{"compound": "SnPtS2Se2", "space_group": "Pm", "method": "PBE+D3(BJ)", "shortest bond length from Pt to its first coordination sphere [Å]": 2.433, "maximum first-shell Pt–neighbour separation r_max [Å]": 2.503}
{"compound": "Cs₂Pb₂Br₃I₃", "space_group": "Cmmm, orthorhombic", "system": "(010) in-plane biaxial strain of +1.5%, no out-of-plane cell relaxation", "method": "DFT-PBEsol", "electron effective mass m* [mₑ]": 0.17}
{"compound": "Co6HfZr2Si6", "space_group": "C2/m", "system": "+0.75% uniaxial strain along [100]", "method": "PET-OMat-S (machine-learned potential)", "elastic strain energy [meV per atom]": 0.570, "σ (uniaxial, tension positive) [GPa]": 1.786}
{"compound": "Sr2WReO6", "space_group": "Fm-3m", "method": "SevenNet-l3i5 (machine-learned potential)", "remark": "without LO-TO splitting", "highest optical phonon frequency at Γ [cm⁻¹]": 578}
{"compound": "K8SeS3", "space_group": "Pm-3m", "method": "DFT-PBE", "mean atomic volume [A^3/atom]": 35.7}
{"compound": "Co4SiGe3", "space_group": "Cm", "method": "DFT-PBE", "formation enthalpy [eV atom⁻¹]": -0.20}
{"compound": "TaNb3C2N2", "space_group": "Pmm2", "system": "-1.5% biaxial strain in the (100) plane", "method": "DFT-PBE", "mean atomic volume [A^3/atom]": 10.7}
{"compound": "PbSi₄C₅", "space_group": "R3m, rhombohedral", "method": "DFT-PBE", "remark": "doubtful: the gap is so narrow that the bands may be crossed or inverted", "computed energy gap [eV]": 0.11}
{"compound": "TiSi₃C₄", "space_group": "P4̄m2, tetragonal", "method": "MACE-MPA-0 (machine-learned potential)", "formation enthalpy [eV atom⁻¹]": -0.15}
{"compound": "indium aluminum arsenide InAl₃As₄", "space_group": "P2/m, monoclinic", "system": "external pressure of 5 GPa", "method": "rev-vdW-DF2", "N(E) within ~0.2 eV of EF [states/eV per atom]": 0.283}
{"compound": "Ga6AlN7", "space_group": "C2/m", "method": "DFT (LDA)", "remark": "doubtful", "hole effective mass (harmonic mean over directions) [mₑ]": 0.699}
{"compound": "zinc-blende GaAs", "space_group": "F-43m", "system": "+2% uniaxial strain along [111], other dimensions held", "method": "vdW-DF-cx", "elastic strain energy [meV per atom]": 3.923, "σ (uniaxial, tension positive) [GPa]": 2.514}